Co2Si/GaN(0001) was studied in DFT-r2SCAN, where its interfacial energy σ equals 2.22 J m⁻².
Au/In2AsP(110) was studied in r2SCAN with HSE06 band edges (remark: this method failed a lab check: a barrier's change between two contacts on one III–V crystal; this method failed a lab check: a barrier's change between two nitrides or other such compounds on Si or Ge), where its barrier height ΦBn equals 0.11 eV and its barrier height ΦBp equals 0.64 eV.
the amorphous HfO2–CoHf interface was studied in DFT-r2SCAN (remark: a learned potential made the glass; this method failed a lab check: effective work function on HfO₂), where its effective workfunction Φ_eff equals 3.656 eV.
Within r2SCAN with HSE06 band edges, NbPt2 on InGaAs2(110) (remark: this method failed its lab check) is found to have a barrier height ΦBn of -0.10 eV and a barrier height ΦBp of 0.62 eV.
1L-WS2 supported on Mo(110) was studied in r2SCAN+rVV10 with HSE06 band edges (remark: this method failed a lab check: a barrier's change between two contacts, against spectra), where its barrier height ΦBn equals 0.744 eV and its barrier height ΦBp equals 1.322 eV.
amorphous Ti0.9La0.1O1.95 on GaN was studied in r2SCAN with hybrid band edges (remark: a learned potential made the glass), where its ΔEv (GaN relative to Ti0.9La0.1O1.95) equals 0.884 eV.
Within r2SCAN+rVV10, P4/mmm CoPt(001) deposited on Cmcm ZrGe2(010) is found to have a W_sep of 4.41 J m⁻², a minimum atom–atom distance between film and substrate of 2.42 Å and a work function difference (CoPt minus ZrGe2) of 0.15 eV.
Within DFT-r2SCAN, Te in place of Ge or Si at the interface of NiSi0.5Ge0.5(10-1) on Si0.5Ge0.5(111) (1.88×10¹⁴ per cm²) (remark: an idealized interface; this method failed its lab check) is found to have an energy difference ΔE (Ge site in the bulk-like region of Si0.5Ge0.5 minus main interfacial site) of 2.29 eV, an energy on the Ge site in the third Si0.5Ge0.5 atomic layer relative to the main interface site of 1.44 eV, a relative energy E_rel at the germanium site in the 1st atomic plane of Si0.5Ge0.5 (main interface site taken as zero) of 0.95 eV, a relative energy E_rel at the germanium site in the 1st atomic plane of NiSi0.5Ge0.5 (main interface site taken as zero) of 0.00 eV, a relative energy E_rel at the silicon site in the 1st atomic plane of NiSi0.5Ge0.5 (main interface site taken as zero) of 0.44 eV and an energy difference ΔE (Ge site in the bulk-like region of NiSi0.5Ge0.5 minus main interfacial site) of 1.46 eV.
Within r2SCAN with HSE06 band edges, C49-TiSi2/GaN(000-1) (remark: this method failed its lab check) is found to have a barrier height ΦBn of 0.67 eV and a barrier height ΦBp of 2.48 eV.
Fm-3m BaF2(111) deposited on Fm-3m Ni(111) was studied in r2SCAN+rVV10 (remark: this method missed its lab check), where its bulk static εr of the film material along the surface normal equals 7.33 and its bulk ε∞,zz of the film material (z along the film normal) equals 2.30.
Within dielectric-dependent PBE0, amorphous La0.9Tm0.1O1.5 on a 4H-SiC substrate (remark: a learned potential made the glass; 4f levels left out) is found to have a calculated band-gap energy of the gate insulator of 5.082 eV.
Within r2SCAN+rVV10 with HSE06 band edges, a P4_2/mbc PdSe(001)/I4_1/a BaMoO4(001) heterostructure is found to have a ΔEv (PdSe relative to BaMoO4) of 3.21 eV and a ΔEc (PdSe relative to BaMoO4) of -1.41 eV.
Within DFT-HSE06, N in place of Si at the interface of TiSi(101) on Si(001) (1.69×10¹⁴ per cm²) (remark: another sort of site lies lower; a lone dopant may differ; an idealized interface; the same calculation in r2SCAN failed its lab check) is found to have an electron injection barrier at the contact of 0.70 eV and a hole Schottky barrier height of 0.46 eV.
the P6_3/mmc Ti2InN(10-10)/P4_2/mnm MgF2(100) interface was studied in r2SCAN+rVV10 with HSE06 band edges (remark: this method failed a lab check: a barrier's change between two metals on one substrate), where its barrier height ΦBn equals 2.13 eV and its barrier height ΦBp equals 7.51 eV.
the P4_2/mnm RuO2(100)/I4_1/a CaZnF4(001) interface was studied in r2SCAN+rVV10 with HSE06 band edges (remark: this method failed a lab check: a barrier's change between two metals on one substrate), where its barrier height ΦBn equals 3.11 eV and its barrier height ΦBp equals 4.72 eV.
Within DFT-r2SCAN, PdW on amorphous ZrO2 (remark: a learned potential made the glass; this method failed a lab check: effective work function on HfO₂) is found to have an effective workfunction Φ_eff of 4.263 eV.